DFT results

optB88-vdW run on TiNbSi4 [F222, no. 22] finished: electronic density of states near the Fermi level (within about 0.4 eV) = 0.292 states/eV per atom